Simulation summary

DFT-PBEsol run on S segregated to the coincidence interface between Rh(111) and N-terminated wurtzite AlN(000-1), one solute atom per 0.75 nm², matched at 4:3 surface cells, rotated by 30°, AlN strained by -0.1% and -0.1% (remark: not checked against measurements; an idealized interface, with no sites tried inside the AlN) finished: segregation energy from a substitutional site in bulk Rh (negative if bound) (most stable site) = -1.64 eV
DFT-PBEsol run on P at the Σ9 (114)[1-10] symmetric tilt grain boundary in fcc Rh, one solute atom per 1.23 nm² (remark: the same calculation in r2SCAN missed its lab check) finished: segregation energy from a substitutional site in bulk Rh (negative if bound) (most stable site) = -0.80 eV
DFT-r2SCAN run on W segregant at the coincidence interface between Rh(111) and β-Si3N4(0001), substituting for Rh 0.9 Å from the interface plane, one solute atom per 1.56 nm², matched at 25:3 surface cells, rotated by 30°, Si3N4 strained by 2% and 2% (remark: not checked against measurements; an idealized interface, with no sites tried inside the Si3N4) finished: segregation energy from a substitutional site in bulk Rh (negative if bound) = -0.20 eV
RPBE run on copper at the coincidence-lattice interface of rhodium (111) with the tantalum-terminated (0001) face of WC-type TaN, one solute atom per 1.00 nm², matched at 16:13 surface cells, rotated by 13.9°, TaN strained by 1.5% and 1.5% (remark: not checked against measurements; an idealized interface, with no sites tried inside the TaN) finished: segregation energy from a substitutional site in bulk Rh (negative if bound) (most stable site) = -0.17 eV
DFT-r2SCAN run on interfacial Cl in the Rh(111)/N-TiN(111) coincidence interface (N-terminated TiN), substituting for Rh 1.0 Å from the interface plane, one solute atom per 1.00 nm², matched at 16:13 surface cells, rotated by 13.9°, TiN strained by -0.4% and -0.4% (remark: not checked against measurements; an idealized interface, with no sites tried inside the TiN) finished: segregation energy from a substitutional site in bulk Rh (negative if bound) = -0.45 eV
DFT-r2SCAN run on Ru at the coincidence interface of Rh(111) with O-terminated α-quartz SiO2(0001), substituting for Rh 1.0 Å from the interface plane, one solute atom per 0.81 nm², matched at 13:4 surface cells, rotated by 13.9°, SiO2 strained by -1.5% and -1.5% (remark: not checked against measurements; an idealized interface, with no sites tried inside the SiO2) finished: segregation energy from a substitutional site in bulk Rh (negative if bound) = -0.01 eV
DFT-r2SCAN run on silicon at the coincidence interface joining Rh(111) to bcc Ta(110), substituting for Rh 1.2 Å from the interface plane, one solute atom per 0.75 nm², matched at 6:5 surface cells, rotated by 19.5°, Ta strained by -0.4% and -2.4% (remark: not checked against measurements; an idealized interface, with no sites tried inside the Ta) finished: segregation energy from a substitutional site in bulk Rh (negative if bound) = 0.00 eV
RPBE run on S segregant at the Al-terminated Rh(111)/α-Al2O3(0001) coincidence interface, one solute atom per 0.75 nm², matched at 3:1 surface cells, rotated by 30°, Al2O3 strained by -2.2% and -2.2% (remark: not checked against measurements; an idealized interface, with no sites tried inside the Al2O3; the cell's two interfaces act on each other across the thin layer) finished: segregation energy from a substitutional site in bulk Rh (negative if bound) (most stable site) = -1.13 eV
DFT-r2SCAN run on Cl at the coherent interface of Rh(111) with Ru(0001), substituting for Rh 3.3 Å from the interface plane, one solute atom per 0.75 nm², matched at 1:1 surface cells, rotated by 0°, Ru strained by -0.6% and -0.6% (remark: not checked against measurements; an idealized interface, with no sites tried inside the Ru) finished: segregation energy from a substitutional site in bulk Rh (negative if bound) = -0.14 eV